Computed values

[HSE06] Mg6GeO8 [Fm-3m]: calculated band gap = 6.21 eV
[HSE06] BeAg2PbSe4 [I-4]: m_e* = 0.10 mₑ
[optB86b-vdW] monoclinic wolframite ScNbO4: mean atomic volume = 11.8 Å^3/atom
[PBEsol] NaTl-type LiAl, (110) in-plane biaxial strain of +2.25%: calculated band gap = 0.00 eV; vs measured: unstrained LiAl (NaTl type, Fd-3m): band gap = 0 eV (metallic, no gap)
[r2SCAN+D3(BJ)] SnTa2S4Se2 [C2/m]: mean atomic volume = 21.7 Å^3/atom
[HSE06+D3] CS2 [Cmce]: maximum first-shell bond length around carbon = 1.542 Å
[r2SCAN] Sr2P2O2S3 [C2/m]: ΔH_f = -1.64 eV per atom
[HSE06] TiTaSi [P4/nmm]: N(E) within ~0.2 eV of E_F = 0.458 states/eV per atom
[PET-OMAD-S (machine-learned potential)] Ta2VN3 [Cm]: lowest q = 0 optical phonon frequency ν_opt (minus sign if imaginary) = 168.6 cm^-1
[r2SCAN] CaLaZn4 [F-43m]: e-ph coupling constant = 0.492, electron MFP at 300 K = 5.173 nm
[r2SCAN] Ni2Co3Pd [P-6m2], (11-20) in-plane biaxial strain of -1.5%, no out-of-plane cell relaxation: average nearest-neighbor distance = 2.440 Å, minimum distance from Co to its nearest neighbors = 2.423 Å, maximum first-shell bond length around cobalt = 2.615 Å
[TM] FeAu2Cu [P4/mmm]: net magnetization = 0.74 μB per atom
[r2SCAN] Sc2RhZn [Fm-3m]: mean atomic volume = 17.4 Å^3/atom
[r2SCAN+SOC] Sr4NiPtCu2P4 [Imm2], (001) in-plane biaxial strain of -1%: mean atomic volume = 20.5 Å^3/atom
[r2SCAN+rVV10] Lu2RuNi3 [R-3m]: N(E) within ~0.2 eV of E_F = 0.892 states/eV per atom
[SG4] SrIn4AgPd2 [Immm]: N(E) within ~0.2 eV of E_F = 0.360 states/eV per atom
[r2SCAN] TiRuCoP2 [I-4m2]: ρ_0 × λ (∥ c) = 8.492 10⁻¹⁶ Ω m²
[HSE06] CaPtGe [Imm2]: N(E) within ~0.2 eV of E_F = 0.303 states/eV per atom
[MACE-MPA-0 (machine-learned potential)] Ta3Pd2Zn [P4mm]: shear modulus (VRH average) = 45.52 GPa, Hill-averaged Young's modulus = 125.6 GPa, elastic constant C11 = 253.3 GPa, elastic constant C12 = 121.6 GPa, elastic constant C13 = 143.4 GPa, elastic constant C33 = 249.2 GPa
[r2SCAN+rVV10] Nb6V [C2/m]: calculated band gap = 0.00 eV
[LDA] B4N3P [Pm]: m_e* = 0.43 mₑ
[HSE06] Pb5SnTe6 [C2/m]: minimum distance from Te to its nearest neighbors = 3.199 Å, maximum first-shell bond length around tellurium = 3.283 Å
[r2SCAN] Mg2GeSiAs4 [I-42m]: mean atomic volume = 23.9 Å^3/atom
[LDA] B5P2AsBi2 [C2], P = 5 GPa: mean atomic volume = 14.0 Å^3/atom